Computed values

Task: estimate the r2SCAN with HSE06 band edges result for Si vacancy in CaZrSi2O7 (C2).
Answer: unpaired electrons (charge -4) 0.00